Hacac adsorbed on Al/Cu-terminated θ-CuAl2(101) (Hacac: acetylacetone (enol)) was studied in detailed balance with unit sticking on optB88-vdW//rev-vdW-DF2 (remark: the same calculation in rev-vdW-DF2 missed its lab check on binding energies), where its log10(k$_{des}$/s⁻¹) at 200 °C equals 4.0, its log10(k$_{des}$/s⁻¹) at 300 °C equals 6.5 and its log10(k$_{des}$/s⁻¹) at 400 °C equals 8.3. Al(N(CH3)2)2(iPr-amd) adsorbed on Al-terminated Ni2Al3(10-11) (iPr-amd: N,N'-diisopropylacetamidinate) was studied in detailed balance with unit sticking on optB88-vdW//rev-vdW-DF2 (remark: the same calculation in rev-vdW-DF2 missed its lab check on binding energies), where its log10(k$_{des}$/s⁻¹) at 200 °C equals -4.1, its log10(k$_{des}$/s⁻¹) at 300 °C equals 0.5 and its log10(k$_{des}$/s⁻¹) at 400 °C equals 3.7. Within detailed balance with unit sticking on optB88-vdW//rev-vdW-DF2, Al(Me-amd)I2 adsorbed on Al-terminated NiAl(100) (Me-amd: N,N'-dimethylacetamidinate) (remark: the same calculation in rev-vdW-DF2 missed its lab check on binding energies; a bond is so stretched that an adsorbate may be little more than its pieces) is found to have a log10(k$_{des}$/s⁻¹) at 200 °C of -19.1, a log10(k$_{des}$/s⁻¹) at 300 °C of -12.1 and a log10(k$_{des}$/s⁻¹) at 400 °C of -7.2. Within detailed balance with unit sticking on RPBE//rev-vdW-DF2, Al(C$_2$H$_5$)F$_2$* on Al/Ru-terminated RuAl(110) (remark: the same calculation in rev-vdW-DF2 missed its lab check on binding energies) is found to have a log10(k$_{des}$/s⁻¹) at 200 °C of 11.5, a log10(k$_{des}$/s⁻¹) at 300 °C of 12.7 and a log10(k$_{des}$/s⁻¹) at 400 °C of 13.5. Rh(hfac)(CO)$_2$ adsorbed on Rh(100) (hfac: hexafluoroacetylacetonate) was studied in detailed balance with unit sticking on optB88-vdW//rev-vdW-DF2 (remark: the same calculation in rev-vdW-DF2 missed its lab check on binding energies), where its log10(k$_{des}$/s⁻¹) at 200 °C equals -25.7, its log10(k$_{des}$/s⁻¹) at 300 °C equals -17.8 and its log10(k$_{des}$/s⁻¹) at 400 °C equals -12.3. C2H2 adsorbed on Si-terminated ZrSi2(021) (axes c < a < b) was studied in detailed balance with unit sticking on RPBE//rev-vdW-DF2 (remark: the same calculation in rev-vdW-DF2 missed its lab check on binding energies), where its log10(k$_{des}$/s⁻¹) at 200 °C equals -2.3, its log10(k$_{des}$/s⁻¹) at 300 °C equals 1.1 and its log10(k$_{des}$/s⁻¹) at 400 °C equals 3.5. Within detailed balance with unit sticking on r2SCAN+rVV10//rev-vdW-DF2, the Si-terminated HfSi(210) slab with CH$_3$OH adsorbed (bulk axes b < c < a) (remark: the same calculation in rev-vdW-DF2 missed its lab check on binding energies) is found to have a log10(k$_{des}$/s⁻¹) at 200 °C of 3.2, a log10(k$_{des}$/s⁻¹) at 300 °C of 5.4 and a log10(k$_{des}$/s⁻¹) at 400 °C of 6.9. Within detailed balance with unit sticking on optB88-vdW//rev-vdW-DF2, SiCl$_2$I$_2$* on Co/Si-terminated CoSi$_2$(110) (remark: the same calculation in rev-vdW-DF2 missed its lab check on binding energies) is found to have a log10(k$_{des}$/s⁻¹) at 200 °C of 6.5, a log10(k$_{des}$/s⁻¹) at 300 °C of 8.3 and a log10(k$_{des}$/s⁻¹) at 400 °C of 9.5.